formula; symmetry; system; functional; result
Pb2Ni2O7; Fd-3m; (331) surface; DFT-r2SCAN; surface energy 0.6 J/m2
Na2W4O13; P-1; -; G0W0@r²SCAN (with r²SCAN's spin-orbit coupling added); "calculated minimum direct band gap (G0W0+SOC) 4.50 eV; calculated difference between the direct and fundamental band gaps (G0W0+SOC) 0.03 eV"
Fe₂ZrS₇; Pmn2₁; -; r²SCAN+rVV10; "density 3.82 g/cc; E_compound − E_competing phases 212 meV atom⁻¹; E_coh 4.44 eV atom⁻¹"
V₂ReO₇; Pa-3; -; DFT-HSE06; calculated VBM–CBM gap 1.0 eV